crystal  space group  functional  E$_{form}$ [eV atom⁻¹]
SrPd$_2$Ga  R$\bar{3}$m  BEEF-vdW  -0.70
Ba$_2$La$_2$Te$_3$S  Cm  DFT-PBEsol  -1.78
Ga$_3$BP$_3$Bi  Amm2  rev-vdW-DF2  -0.11
BaSrGa$_4$  P6/mmm  PET-OMat-S (machine-learned potential)  -0.47